First-principles data

| formula | system | theory | remark | (+1/0) charge transition level above the VBM of amorphous ZrO2 [eV] |
|---|---|---|---|---|
| Al-on-Zr substitutional defect near the amorphous ZrO2/amorphous Al2O3 heterointerface | at a depth of 1.3 Å in amorphous ZrO2 from interface 1, 7-fold coordinated by O | DFT-r2SCAN | one site in one model; a metastable level in HSE06; involves a charge at which the stack's own anions bond to each other; not converged with the cell's size; the same calculation in HSE06 missed its lab check | 1.46 |